1. decomposition step of surface-bound cyclic C(CHCH3)CHCHCHCH to cyclic C(CHCH2)CHCHCHCH plus adsorbed H on Rh(111): optB88-vdW//rev-vdW-DF2 (remark: the same calculation in rev-vdW-DF2 missed its lab check) barrier height from the adsorbed reactant to the transition state 0.71 eV, E_a,app (from the gas-phase reactant) -2.78 eV
2. the reaction Ru(PhEt)* → Ru* + PhEt* on Ru(10-15), PhEt: ethylbenzene: r²SCAN+rVV10//rev-vdW-DF2 (remark: the same calculation in rev-vdW-DF2 missed its lab check; the barrier may be too low, as DFT didn't follow the whole path) barrier height from the adsorbed reactant to the transition state 1.07 eV
3. the reaction CH3CHCH2* → CH3CHCH* + H* on Si-terminated PtSi(011) (axes b < a < c): optB88-vdW//rev-vdW-DF2 (remark: the same calculation in rev-vdW-DF2 missed its lab check) barrier height from the adsorbed reactant to the transition state 1.68 eV, E_a,app (from the gas-phase reactant) -0.03 eV
4. decomposition of surface-bound CH2CHCH2 to surface-bound CH2CH and CH2 on silicon-terminated NiSi2(111): RPBE//rev-vdW-DF2 barrier height from the adsorbed reactant to the transition state 1.95 eV
5. WO(OH)Cl2* dissociation into WOCl2* and OH* on W(110): rev-vdW-DF2 (remark: this method missed its lab check; further bonds break past the saddle) barrier height from the adsorbed reactant to the transition state 0.68 eV
6. reaction HCl* → Cl* + H* on Al-terminated θ-CuAl2(001) precovered with 9.6 Cl per nm², 1.46 nm² cell: optB88-vdW//rev-vdW-DF2 (remark: the same calculation in rev-vdW-DF2 missed its lab check on clean surfaces' barriers; the surface itself rearranges; the layer has a lower arrangement that the search missed; may include a further rebuilding of the surface) barrier height from the adsorbed reactant to the transition state 0.61 eV
7. reaction EtCpH* → (EtCp)* + H* on Ni/Si-terminated NiSi(010) (axes b < a < c), EtCpH: 1-ethylcyclopentadiene: RPBE//rev-vdW-DF2 barrier height from the adsorbed reactant to the transition state 0.93 eV, E_a,app (from the gas-phase reactant) 0.05 eV
8. the reaction CH2CHCCH* → CHCHCCH* + H* on Cu(111): r²SCAN+rVV10//rev-vdW-DF2 (remark: the same calculation in rev-vdW-DF2 missed its lab check) barrier height from the adsorbed reactant to the transition state 1.14 eV, E_a,app (from the gas-phase reactant) -0.76 eV
9. reaction NiO(Cp)* → NiO* + (Cp)* on Ni(111): RPBE//rev-vdW-DF2 barrier height from the adsorbed reactant to the transition state 0.62 eV
10. the reaction CH3I* → CH3* + I* on Mo(111): r²SCAN+rVV10//rev-vdW-DF2 (remark: the same calculation in rev-vdW-DF2 missed its lab check) barrier height from the adsorbed reactant to the transition state 0.06 eV, E_a,app (from the gas-phase reactant) -1.27 eV
11. splitting of surface-bound NH3 into surface-bound NH2 and H on the iridium (111) surface already carrying 1.9 ethylcyclopentadienyl ligands per square nanometer, 1.61 nm² cell: optB88-vdW//rev-vdW-DF2 (remark: the same calculation in rev-vdW-DF2 missed its lab check on clean surfaces' barriers) barrier height from the adsorbed reactant to the transition state 1.25 eV, reverse reaction barrier with respect to separately adsorbed products 0.84 eV
12. the reaction Ti(NH3)Cl* → Ti(NH2)Cl* + H* on N/Ti-terminated TiN(100): rev-vdW-DF2 (remark: this method missed its lab check) barrier height from the adsorbed reactant to the transition state 0.39 eV
13. reaction HF* → F* + H* on Mo/N-terminated β-Mo2N(001): r²SCAN+rVV10//rev-vdW-DF2 (remark: the same calculation in rev-vdW-DF2 missed its lab check) barrier height from the adsorbed reactant to the transition state 0.06 eV, E_a,app (from the gas-phase reactant) -0.54 eV
14. reaction CHOH(a) → HCO(a) + H(a) on δ-Ni2Si(100), Ni termination, b < a < c axis convention: r²SCAN+rVV10//rev-vdW-DF2 (remark: the same calculation in rev-vdW-DF2 missed its lab check) barrier height from the adsorbed reactant to the transition state 0.63 eV
15. dissociation of adsorbed AlF3 into AlF2* and F* on Al-terminated RuAl(100): optB88-vdW//rev-vdW-DF2 (remark: the same calculation in rev-vdW-DF2 missed its lab check) barrier height from the adsorbed reactant to the transition state 1.04 eV, E_a,app (from the gas-phase reactant) -1.75 eV
16. surface dissociation step ScI2* + * → ScI* + I* on Al/Sc-terminated Al3Sc(111): RPBE//rev-vdW-DF2 barrier height from the adsorbed reactant to the transition state 0.83 eV
17. decomposition of surface-bound Ta(CH3O)3 to surface-bound Ta(CH3O)2 and CH3O on aluminum-terminated Al3Ta(110): r²SCAN+rVV10//rev-vdW-DF2 (remark: the same calculation in rev-vdW-DF2 missed its lab check) barrier height from the adsorbed reactant to the transition state 0.87 eV
18. reaction CH2NH* → CH2* + NH* on Si/Ti-terminated C54-TiSi2(131) (axes a < b < c): optB88-vdW//rev-vdW-DF2 (remark: the same calculation in rev-vdW-DF2 missed its lab check) barrier height from the adsorbed reactant to the transition state 1.09 eV, E_a,app (from the gas-phase reactant) -1.15 eV
19. the reaction cyclo[C(CH3)CH2CH2CH2CH]* → cyclo[C(CH3)CH2CH2CHCH]* + H* on Pt(111): optB88-vdW//rev-vdW-DF2 (remark: the same calculation in rev-vdW-DF2 missed its lab check) barrier height from the adsorbed reactant to the transition state 0.80 eV, E_a,app (from the gas-phase reactant) -0.80 eV
20. dissociation step *CHCHCHCHC → *CHCHCHC + *CH on the (110) facet of IrAl terminated by both Al and Ir: optB88-vdW//rev-vdW-DF2 (remark: the same calculation in rev-vdW-DF2 missed its lab check) barrier height from the adsorbed reactant to the transition state 1.09 eV
21. surface reaction SiCl2(a) → SiCl(a) + Cl(a) on the Si termination of CoSi2(111) in the presence of 16.1 preadsorbed Si atoms per nm², 1.12 nm² cell: rev-vdW-DF2 (remark: this method missed its lab check on clean surfaces' barriers) barrier height from the adsorbed reactant to the transition state 0.53 eV, reverse reaction barrier with respect to separately adsorbed products 0.73 eV, E_a,app (from the gas-phase reactant) -1.17 eV, transition-state destabilization relative to the clean surface, both energies referenced to the gas (positive = less stable) 0.37 eV
22. the reaction cyclo[CH(SiI)CHCHCHCH]* → (Cp)* + SiI* on Ru/Si-terminated CsCl-type RuSi(110): optB88-vdW//rev-vdW-DF2 (remark: the same calculation in rev-vdW-DF2 missed its lab check) barrier height from the adsorbed reactant to the transition state 0.76 eV
23. Ta(CO)(a) → Ta(a) + CO(a) on the TaSi2(10-12) surface terminated by Si: RPBE//rev-vdW-DF2 (remark: the surface itself rearranges) barrier height from the adsorbed reactant to the transition state 0.97 eV
24. dissociation of adsorbed CH3CH(CH3)O into CH3CHCH3* and O* on Al-terminated Al3Ti(110): r²SCAN+rVV10//rev-vdW-DF2 (remark: the same calculation in rev-vdW-DF2 missed its lab check; the barrier may be too low, as DFT didn't follow the whole path) barrier height from the adsorbed reactant to the transition state 0.82 eV
25. decomposition SiH2Cl* → SiH2* + Cl* over Si-terminated IrSi(011), indexed with b < a < c: RPBE//rev-vdW-DF2 barrier height from the adsorbed reactant to the transition state 0.16 eV
26. HfN(100), Hf/N-terminated: CH* → C* + H*: rev-vdW-DF2 (remark: this method missed its lab check; the program warned about an electronic state) barrier height from the adsorbed reactant to the transition state 1.24 eV
27. CH3NH2* → CH3* + NH2* on hex. MoSi2(10-11) (Si-term.): r²SCAN+rVV10//rev-vdW-DF2 (remark: the same calculation in rev-vdW-DF2 missed its lab check) barrier height from the adsorbed reactant to the transition state 2.23 eV, E_a,app (from the gas-phase reactant) 0.78 eV
28. surface dissociation step AlH(CH2CHCH2)* + * → Al(CH2CHCH2)* + H* on Al/Ni-terminated NiAl(110): RPBE//rev-vdW-DF2 barrier height from the adsorbed reactant to the transition state 0.09 eV
29. dissociation of adsorbed MoO2Cl into MoO2* and Cl* on Si-terminated Mo3Si(110): optB88-vdW//rev-vdW-DF2 (remark: the same calculation in rev-vdW-DF2 missed its lab check) barrier height from the adsorbed reactant to the transition state 0.35 eV
30. SiCl3N(C(CH3)(NCH3))(CH3)_ad → Me-amd_ad + SiCl3_ad at the Si-terminated (011) surface of MnP-structured RhSi (b < a < c), Me-amd: N,N'-dimethylacetamidinate: RPBE//rev-vdW-DF2 (remark: a lower, chelated state may have been missed; a lower path, on which other bonds change too, may exist; only an estimate, as no saddle converged; the reactant is unbound in this method, so this means little) barrier height from the adsorbed reactant to the transition state 1.67 eV